Calculated properties

With r2SCAN meta-GGA, we obtain for the (021) surface of ThFe2Al10 in Cmcm a surface energy of 1.43 J/m2.

With r2SCAN meta-GGA, we obtain for the (101) surface plane of La4Zn3Bi8 in I-42m a surface energy of 0.55 J/m2.

With r2SCAN meta-GGA, we obtain for the (131) surface plane of Ti4SiN2 in Cmcm a surface energy of 2.02 J/m2.

With r2SCAN+rVV10, we obtain for the (10-10) surface plane of magnesium chloride hydroxide in P63mc a surface energy of 0.48 J/m2.

Calculations on the (11-21) surface plane of Zr6CuBi2 in P-62m with r2SCAN+rVV10 yield a surface energy of 1.74 J/m2.

Calculations on the (110) surface plane of L21 Au2MnAl with r2SCAN meta-GGA yield a surface energy of 1.02 J/m2.

Calculations on the (0001) surface plane of lithium borocarbide in P63/mmc (alternative slab cut) with r2SCAN meta-GGA (remark: may be polar) yield a surface energy of 2.09 J/m2.

Calculations on the (031) surface plane of RbAg2AsS4 in I222 with r2SCAN+rVV10 yield a surface energy of 0.36 J/m2.

Calculations on the (110) surface plane of trinickel diarsenide in P-4m2 (spin polarisation off) with r2SCAN meta-GGA yield a surface energy of 0.50 J/m2.

With r2SCAN meta-GGA, we obtain for the (100) surface plane of Cd3MnTe4 in Pmm2 a surface energy of 0.30 J/m2.

Calculations on the (210) surface plane of ordered In0.25Ga0.75N in Pmn21 with r2SCAN meta-GGA yield a surface energy of 1.69 J/m2.

Calculations on the (111) surface plane of Cu2CdGeTeS3 in Cm with r2SCAN meta-GGA yield a surface energy of 0.43 J/m2.

Calculations on the (10-11) surface plane of sudburyite (palladium monoantimonide) with r2SCAN meta-GGA yield a surface energy of 0.78 J/m2.

Calculations on the (100) surface of PrZnGa3 in I-4m2 with r2SCAN meta-GGA yield a surface energy of 0.93 J/m2.

Calculations on the (110) surface plane of Ta4BTe8 in Pbam with r2SCAN+rVV10 yield a surface energy of 0.37 J/m2.

With r2SCAN meta-GGA, we obtain for the (20-1) surface plane of CuGaTeS in Cc a surface energy of 0.41 J/m2.

Calculations on the (111) surface plane of double perovskite Ca2NiWO6 with r2SCAN+U yield a surface energy of 1.23 J/m2.

Calculations on the (10-10) surface of Cd(OH)Cl in P63mc with r2SCAN+rVV10 (remark: may be polar) yield a surface energy of 1.33 J/m2.

Calculations on the (0001) surface plane of aluminium monotelluride in R3m with r2SCAN+rVV10 yield a surface energy of 0.12 J/m2.

With r2SCAN meta-GGA, we obtain for the (113) surface plane of NaIrIn5 in P4/mmm a surface energy of 0.69 J/m2.

With r2SCAN+rVV10, we obtain for the (0001) surface plane of Ca2PCl in R-3m (remark: may be polar) a surface energy of 0.98 J/m2.

With r2SCAN meta-GGA, we obtain for the (31-1) surface of TaNbC2 in C2/m a surface energy of 1.64 J/m2.

When Cu (Fm-3m) is measured, the mean surface energy is 1.73 J/m² (at high temperature, zero creep). Calculations on the (111) surface plane of fcc copper with DFT (PBEsol) yield a surface energy of 1.67 J/m2.

With r2SCAN meta-GGA, we obtain for the (101) surface of Ba3Sn2N2 in P21/m a surface energy of 0.62 J/m2.